Within r2SCAN meta-GGA, MnPdPt₂ in I4/mmm is found to have a permittivity at 633 nm (ε1) of -8.9 and a permittivity at 633 nm (ε2) of 33.
Ca₃RhPd in Fmmm was studied in r2SCAN meta-GGA, where its permittivity at 633 nm (ε1) equals -0.35 and its permittivity at 633 nm (ε2) equals 12.
Within r²SCAN+rVV10, ordered PtTe₁.₅Se₀.₅ in C2/m is found to have a permittivity at 633 nm (ε1) of -0.05 and a permittivity at 633 nm (ε2) of 28.
AcZrAsO2 in Cmcm was studied in r2SCAN meta-GGA, where its permittivity at 633 nm (ε1) equals 6.4 and its permittivity at 633 nm (ε2) equals 3.8.